DFT results

GaTa3O9 (Pmma) by DFT-HSE06 -> net spin moment 0.0 μB/atom
Li8Pb3 (R-3m, no. 166) by DFT-r2SCAN -> net spin moment 0.0 μB/atom
TlMo3S3 (P63/m) by DFT-r2SCAN -> net spin moment 0.0 μB/atom
Al8Cd8PSb7Te8 (P1, no. 1) by HSEsol -> net spin moment 0.0 μB/atom
CdN4Zr6 (Cmcm, no. 63) by DFT-r2SCAN -> net spin moment 0.0 μB/atom
CeO6Th2 (Immm, no. 71) by DFT-r2SCAN -> net spin moment 0.0 μB/atom
Br6GdTl3 (C2, no. 5) by r2SCAN+rVV10 (remark: the magnetic order is undecided) -> net spin moment 0.7 μB/atom
Ag3Ga20S32Tl (I-42m, no. 121) by DFT-HSE06 -> net spin moment 0.0 μB/atom
C3Er2Mo2 (C2/m, no. 12) by r2SCAN+rVV10 (remark: 4f moments left out) -> net spin moment 0.0 μB/atom
2H-NbS2 (P63/mmc) by r2SCAN+rVV10 -> net spin moment 0.0 μB/atom
Ba3MgTa2O9 (P63/mmc) by DFT-r2SCAN -> net spin moment 0.0 μB/atom
CaCu4P2 (P42/mnm, no. 136) by r2SCAN+rVV10 -> net spin moment 0.0 μB/atom
Se2Y5 (C2/c, no. 15) by DFT (LDA) -> net spin moment 0.0 μB/atom
BHf4N2 (Cmcm, no. 63) by DFT-PBEsol -> net spin moment 0.0 μB/atom
K2Mg3P4Si (C222, no. 21) by DFT-HSE06 -> net spin moment 0.0 μB/atom
Ba2Pd7 (R-3m, no. 166) by DFT-r2SCAN -> net spin moment 0.0 μB/atom
CeGeNi (P63/mmc, no. 194) by DFT-r2SCAN -> net spin moment 0.0 μB/atom
Br8CdK6 (Fm-3m, no. 225) by r2SCAN+rVV10 -> net spin moment 0.0 μB/atom
IOSc (C2/m, no. 12) by r2SCAN+rVV10 -> net spin moment 0.0 μB/atom
O6ReSr2Zn (I4/m, no. 87) by DFT-r2SCAN -> net spin moment 0.1 μB/atom
Ag17In9 (Cm, no. 8) by DFT-r2SCAN -> net spin moment 0.0 μB/atom
As12Ge8Mg8NP3 (C2, no. 5) by r2SCANh -> net spin moment 0.0 μB/atom
Ca8Fe8La8Mn7O48Si (P1, no. 1) by r2SCAN+U -> net spin moment 0.8 μB/atom
CrO7SbTb2 (Imma, no. 74) by r2SCAN+U (remark: 4f moments left out; the magnetic order is undecided) -> net spin moment 0.3 μB/atom